DFT results

Ca7Cu8NiO16 (space group Amm2) by HSE06 -> E_f -1.71 eV atom⁻¹